First-principles data

CCSD(T)//ωB97X-D3(BJ) predicts that the gas-phase dissociative electron attachment e⁻ + CH2tBu → tBu + CH2⁻ (parent molecule: neopentyl radical) (remark: not checked against measurements) has a thermochemical threshold at 0 K of 3.42 eV.